DFT results

When the reaction SiCl3* → SiCl2* + Cl* on Ni(111) is calculated with rev-vdW-DF2 (remark: this method missed its lab check), the forward activation barrier from the adsorbed reactant is 0.02 eV.

We ran LAK on r²SCAN geometries on a Ga atom (bonded to 4 O; 3.34 Å from the defect) at interstitial H (charge -1; as a hydroxyl; nearest metals Zn at 2.4 Å, In at 2.6 Å, In at 3.0 Å, Ga at 3.2 Å and Ga at 3.2 Å) in underdense amorphous InGaZnO4 of density 5.24 g/cm³ (remark: such values missed their lab check; a learned potential made the glass; metals trap two of the electrons, and in HSE06 such forms are almost never as stable as charge +1; includes a lasting rearrangement of the glass; the sign means little, as η is near 1) and found that its NQCC C_Q for Ga-71 is 14.9 MHz.

When a surface O atom (bonded to C and Si; 0.8 Å below the surface's top heavy atom; one of 4 alike) of α-cristobalite SiO2(101) with 4.9 OCH3 per nm² is calculated with r²SCAN ΔSCF on r²SCAN+rVV10 geometries (remark: its lab check passed, but had no case like this), the O 1s BE (vs. E_vac, one-point calibration to experiment) is 537.05 eV, the O 1s binding energy shift relative to the substrate peak is 0.20 eV, the O 1s core-level shift excluding final-state screening, relative to the same line of the substrate is -0.07 eV and the final-state contribution to the O 1s core-level shift relative to the substrate peak is 0.27 eV.

We ran PBEsol ΔSCF on r²SCAN geometries on F on O's site next to a vacancy of O in alpha-Al2O3 in R-3c (charge -1, atom: O with 3 Al at 1.79 to 1.85 Å, 2.6 Å from the defect) (remark: such values missed their lab check) and found that its O 1s core-level binding energy shift from the defect-free crystal is -1.11 eV.

We ran ωB97M-V//ωB97X-D3(BJ) on the reactant complex of the gas-phase ligand exchange Ru(MeCp)2 + AlH3 → RuH(MeCp) + AlH2(MeCp) (singlet) (remark: not checked against measurements) and found that its enthalpy minus the summed enthalpies of the isolated reactants, all at 298 K is -41.0 kJ/mol.

When the gas-phase dissociative electron attachment e⁻ + CH2SiMe3 → CH3Si(CH)(CH3)2 + H⁻ (parent molecule: trimethylsilylmethyl radical) is calculated with PBE0-D3(BJ)//ωB97X-D3(BJ) (remark: not checked against measurements), the thermochemical reaction threshold ΔE(0 K) is 3.71 eV.

We ran DFT-r2SCAN on LaIr2As2 in P4/nmm and found that its cell parameter a is 4.319 Å and its c-axis length is 10.016 Å.

We ran LAK on r²SCAN geometries on 3C-SiC (F-43m) with B on 1.56% of the C sites (7.6×10²⁰ cm⁻³) (periodic array of neutral dopants, at the undoped r2SCAN lattice, no spin-orbit coupling) (remark: not checked against measurements; its carriers are neither clearly free nor bound; the valence band edge is ill-defined) and found that its calculated average position of the spin-minority impurity-derived gap band with respect to the valence band top is 0.22 eV, its calculated E_min − EV for the minority-spin impurity band in the band gap is 0.03 eV, its calculated minority-spin in-gap impurity band maximum above the valence band edge is 0.34 eV, its occupation of the minority-spin impurity band in the band gap is 53 %, its B contribution to the minority-spin impurity band in the band gap is 18 % and its combined contribution of the sites adjacent to the B dopant to the spin-minority defect band in the gap is 17 %.

When the reaction O-H* + ZrCl4 → O-ZrCl3* + HCl (first ligand exchange) on hydroxylated monoclinic-phase HfO2 (-111), OH site density 2.3 per nm² terminal plus 2.3 per nm² bridging (slab model with a 1.31 nm² lateral cell) is calculated with r²SCAN+rVV10 (remark: this method missed its lab check on barriers; a lower path may exist), the relative energy of the transition state (zero = separated reactants) is -1.88 eV and the Ea,rev (from an intermediate) is 1.05 eV.

We ran CCSD(T)//ωB97X-D3(BJ) on the gas-phase dissociation RuMeCl → RuCl + CH3 (remark: not checked against measurements; a ground state's spin is unsure) and found that its bond dissociation energy (BDE) at 0 K is 2.34 eV.

When an O atom (neighbours Zn at 1.91 Å (which has 4 O), Ga at 1.95 Å (6 O), Ga at 1.97 Å (4 O); 2.42 Å from the defect) at interstitial H (charge -1; as H on metal; nearest metals In at 1.8 Å, Ga at 1.9 Å, Zn at 3.3 Å, In at 3.4 Å and In at 3.4 Å) in amorphous InGaZnO_x (In/Ga/Zn molar ratio 2/2/1) is calculated with r²SCAN ΔSCF (remark: not checked against measurements; a learned potential made the glass; usually not the lowest form at this charge; includes a lasting rearrangement of the glass; without the cell's charged background, about 0.2 eV higher per unit of positive charge), the O 1s core-level binding energy shift relative to the O average in the defect-free film is -0.52 eV.

We ran ωB97M-V without VV10//ωB97X-D3(BJ) on gaseous Ru(allyl)Cl(CO)2 (name: (allyl)dicarbonylchlororuthenium) and found that its permanent dipole moment (PDM) is 3.51 D.